Calculated properties

compound; system; functional; remark; result
bare amorphous Al2O3; "surface Al atom (bonded to 4 O; 2.2 Å below the adsorbate-free surface's top heavy atom) beside intact adsorbed pyridine, coverage 0.90 per nm²"; HSE06 ΔSCF on r²SCAN+rVV10 geometries; "one small patch, and a learned potential made the glass; a bond of the surface opens"; core-level Al 2p3/2 binding-energy shift (relative to the substrate's own line) 0.38 eV
AlN(0001) with 0.75 F per top-layer Al atom; "surface Al atom (bonded to 3 N and F; 1.8 Å below the adsorbate-free surface's top heavy atom; one of 2 alike) beside intact adsorbed SiH4, 1.00 nm⁻² coverage"; r²SCAN ΔSCF on r²SCAN+rVV10 geometries; "its lab check passed, but had no case like this; the slab has an unscreened polarization field; the slab's own field lowers the top's lines by roughly 0.55 eV against the substrate's; a bond of the surface opens"; "core-level Al 2p3/2 binding-energy shift (relative to the substrate's own line) 0.86 eV; initial-state part of the Al 2p3/2 shift (relative to the substrate's own line) 0.56 eV"